Simulation summary

- monoclinic AlNi₆Tl₃Y₂ in C2/m, No. 12: r2SCAN mean nearest-neighbour (NN) distance of aluminum for a coordination number of 8 2.563 angstrom, mean nearest-neighbour (NN) distance of thallium for a coordination number of 8 2.735 angstrom
- monoclinic AlGaTl₁₆ in C2/m, No. 12: PBEsol mean nearest-neighbour (NN) distance of aluminum for a coordination number of 8 3.177 angstrom, mean nearest-neighbour (NN) distance of gallium for a coordination number of 8 3.213 angstrom